First-principles data

ZnTa2O6 (zinc tantalate) (P4_2/mnm), Sb_Ta center, site fraction 1/8 by DFT-LDA → calculated widest band gap in the vicinity of the Fermi level 2.565 eV, calculated HOMO-LUMO gap 2.565 eV; vs measured: undoped ZnTa2O6 (Pbcn): band gap = 4.36 eV